Computed values

With MACE-MPA-0 (machine-learned potential), we obtain for SrCa3Ag2Pd2 (P-4m2) a polycrystalline shear modulus in the Voigt-Reuss-Hill approximation of 16.52 GPa, a VRH Young's modulus of 43.25 GPa, a maximum phonon frequency at Γ (simulation cell) of 171.3 1/cm, an E_mix (ref. SrCa3Pd4 and SrCa3Ag4, both P4/mmm) of 3.996 meV/atom, a ν_VRH of 0.309 and a polycrystalline longitudinal elastic wave velocity vl of 3.352 km s⁻¹.
Calculations on NaSr2Pb2B3N6 (Fmmm) with PET-OMAD-S (machine-learned potential) yield a polycrystalline shear modulus in the Voigt-Reuss-Hill approximation of 51.83 GPa, a VRH Young's modulus of 126.7 GPa, a maximum phonon frequency at Γ (simulation cell) of 1665 1/cm, a ν_VRH of 0.222, a polycrystalline longitudinal elastic wave velocity vl of 5.024 km s⁻¹ and a shear sound speed (polycrystalline) of 3.002 km s⁻¹.
With DFT-HSE06, we obtain for Bi2VSbO8 (I-4) a polycrystalline shear modulus in the Voigt-Reuss-Hill approximation of 32.91 GPa, a VRH Young's modulus of 91.30 GPa, a ν_VRH of 0.387, a polycrystalline longitudinal elastic wave velocity vl of 4.866 km s⁻¹, a shear sound speed (polycrystalline) of 2.088 km s⁻¹ and a Debye temperature derived from elastic moduli of 297.4 K.
Calculations on Fe3Pt4Ni2 (C2/m) with SevenNet-0 (machine-learned potential) yield a polycrystalline shear modulus in the Voigt-Reuss-Hill approximation of 42.44 GPa, a VRH Young's modulus of 118.8 GPa, a ν_VRH of 0.399, a polycrystalline longitudinal elastic wave velocity vl of 4.144 km s⁻¹, a shear sound speed (polycrystalline) of 1.697 km s⁻¹ and a Debye temperature derived from elastic moduli of 241.1 K.